DFT results

formula; system; functional; remark; result
a-SiO2 slab with 4.1 surface OH per nm²; "reaction O-H* + RuO4 → O-RuO3(OH)* at a full inhibitor layer of butyltrihydroxysilane (bound by Si(nBu)(OH)3 + H* → SiC4H11O2* + H2O; 2.8 per nm²), less one molecule per cell,, 1.45 nm² supercell"; rev-vdW-DF2//r2SCAN+rVV10; "not checked against measurements; one patch of a glass that a learned potential made; the slab has a lower form"; "ΔE‡ relative to the separated reactants 0.75 eV; surface reaction barrier starting from the adsorbed state 1.27 eV; E_TS(inhibited) − E_TS(uninhibited), each at its best site 0.04 eV; energy change of reaction from isolated reactants to adsorbed products 0.47 eV"
clean (0001) facet of Ru; "reaction HfCp(NMe2)3 → Hf(C5H5)(NMe2)2* + NMe2* (HfCp(NMe2)3 = (cyclopentadienyl)tris(dimethylamido)hafnium) at a full inhibitor layer of acetylacetone (enol) (bound by Hacac → C5H7O2* + ½ H2; 2.5 per nm²), less one molecule per cell,, 1.57 nm² supercell"; optB88-vdW//r2SCAN+rVV10; "not checked against measurements; from a constrained structure, not a true saddle"; "ΔE‡ relative to the separated reactants 0.56 eV; surface reaction barrier starting from the adsorbed state 1.81 eV; E_TS(inhibited) − E_TS(uninhibited), each at its best site 2.27 eV"